Computed values

[rev-vdW-DF2] Hf_Si defect 2.8 Å beneath the Si/Ti-terminated (131) surface of C54 TiSi2, a < b < c setting: height of Hf above the clean surface's top atoms = -2.88 Å, displacement of Hf from the lattice site = 0.13 Å, distance from Hf to the nearest Si = 2.66 Å, distance from Hf to the nearest Ti = 2.71 Å, Bader charge of Hf = 0.86 e, largest displacement of a host atom = 0.25 Å
[rev-vdW-DF2] Hf in place of one Si atom in the top plane of the Si-terminated ZrSi2(021) surface, axes c < a < b: height of Hf above the clean surface's top atoms = 0.41 Å, displacement of Hf from the lattice site = 0.48 Å, distance from Hf to the nearest Si = 2.62 Å, distance from Hf to the nearest Zr = 3.00 Å, Bader charge of Hf = 0.34 e, largest displacement of a host atom = 0.17 Å